DFT results

Task: estimate the r2SCAN result for Ta4B2C3 [P-6m2, No. 187].
Answer: magnetic moment 0.00 μB/atom

Task: estimate the the study of a defect (r2SCAN, against HSE06's band edges, with one trapped carrier's self-interaction removed) result for N on O's site in Sm2Zr2O5SeS [I4mm].
Answer: defect formation energy at mid-gap under the most favorable growth conditions 0.56 eV

Q: What does r2SCAN give for MgPd2Ga [I4/mmm, No. 139]?
A: The D_calc is 8.55 g cm⁻³, the energy above the convex hull of competing phases is -5 meV atom⁻¹, the atomization energy per atom is 3.89 eV atom⁻¹ and the DOS at the Fermi level is 0.36 per eV per atom.

Task: estimate the r2SCAN result for O as a dilute alloying solute in TaNb5C6 [P63/mcm, No. 193].
Answer: ΔH_sol(O on C site) -3.01 eV, solution energy of O on the C site at saturation 0.73 eV and relaxation volume of O on the C site 0.4 Å3

Task: estimate the r2SCAN result for Sc4WC4Te [R-3m, No. 166].
Answer: magnetic moment 0.00 μB/atom

Q: What does r2SCAN give for Ba3Sc2O5F2 [I4/mmm, No. 139]?
A: The volume per atom is 15.9 A^3/atom.

Q: What does r2SCAN give for trivanadium heptoxide (V3O7) [P4/nmm, No. 129]?
A: The volume per atom is 11.5 A^3/atom.

Q: What does r2SCAN give for LiRuO2 [C2/m, No. 12]?
A: The E_f is -1.43 eV atom⁻¹.

Task: estimate the r2SCAN result for Zr2TiSi [P42/n, No. 86].
Answer: maximum local moment m_max 0.89 Bohr magnetons, saturation magnetisation μ_0M_s 0.00 T, absolute DOS spin polarization at EF 0.00 % and magnetic energy difference ΔE = E_other − EFM (lowest-energy other order) -35.1 meV per magnetic atom

Task: estimate the r2SCAN+rVV10 result for HoPSe4 [P-1, No. 2].
Answer: volume per atom 26.7 A^3/atom

Q: What does r2SCAN give for Hf2TiN3 [P-3m1, No. 164]?
A: The bulk elastic modulus is 275 GPa.

Q: What does r2SCAN give for BaTi9C6O6 [C2/m, No. 12]?
A: The elastic shear modulus is 87 GPa and the modulus of elasticity is 219 GPa.

Q: What does r2SCAN+rVV10 give for SbB3S6 [P-1, No. 2]?
A: The E_f is -0.44 eV atom⁻¹.

Task: estimate the PBEsol result for Ba2Sb(001) [I4/mmm, No. 139].
Answer: surface formation energy 0.35 J/m2

Task: estimate the r2SCAN result for Dy2Ru2GaSi3 [P21/m, No. 11].
Answer: elastic shear modulus 62 GPa and modulus of elasticity 160 GPa

Task: estimate the r2SCAN+U result for ZnNiTcO4 [C2221] (remark: the magnetic order is undecided).
Answer: magnetic moment 0.00 μB/atom